{"compound": "the gas-phase reaction InMe2(CH2tBu) → InMe2 + CH2tBu", "method": "CCSD(T)//PBE0-D3(BJ)", "remark": "not checked against measurements", "reaction enthalpy for bond cleavage at 298 K [kJ/mol]": 259.3}
{"compound": "the gas-phase reaction SnF4(C2H4) → SnF4 + C2H4", "method": "ωB97M-V//PBE0-D3(BJ)", "remark": "not checked against measurements; a ligand is only loosely held", "reaction enthalpy for bond cleavage at 298 K [kJ/mol]": 34.0, "reaction Gibbs free energy at 298 K and 1 bar [kJ/mol]": -2, "reaction Gibbs free energy at 500 K and 1 bar [kJ/mol]": -28, "reaction Gibbs free energy at 700 K and 1 bar [kJ/mol]": -54}
{"compound": "gas-phase reaction SiMe3(hmds) → SiMe3 + hmds", "system": "hmds: bis(trimethylsilyl)amido", "method": "ωB97M(2)//PBE0-D3(BJ)", "remark": "not checked against measurements", "reaction enthalpy for bond cleavage at 298 K [kJ/mol]": 462.8}
{"compound": "gas-phase reaction SiCl2 → SiCl + Cl", "method": "r²SCAN-D4//PBE0-D3(BJ)", "reaction enthalpy for bond cleavage at 298 K [kJ/mol]": 433.2}
{"compound": "gas-phase reaction SnMe3(nBu) → SnMe3 + nBu", "method": "r²SCAN-D4//PBE0-D3(BJ)", "reaction enthalpy for bond cleavage at 298 K [kJ/mol]": 247.5}
{"compound": "gas-phase reaction In(NiPr2)3 → In(NiPr2)2 + NiPr2", "method": "PBE0-D3(BJ)", "remark": "not checked against measurements", "reaction enthalpy for bond cleavage at 298 K [kJ/mol]": 203.6, "molar reaction entropy Δ_rS_m at 298 K and 1 bar [J/(mol K)]": 216}
{"compound": "gas-phase reaction MoO2(acac)2 → MoO2(acac) + acac", "system": "acac: acetylacetonato", "method": "r²SCAN-D4//PBE0-D3(BJ)", "remark": "not checked against measurements", "reaction enthalpy for bond cleavage at 298 K [kJ/mol]": 323.2}
{"compound": "the gas-phase reaction IrCp(CO)(CNMe) → IrCp(CO) + CNMe", "system": "CNMe: methyl isocyanide", "method": "CCSD(T)//PBE0-D3(BJ)", "remark": "not checked against measurements; a ground state's spin is unsure", "reaction enthalpy for bond cleavage at 298 K [kJ/mol]": 289.9}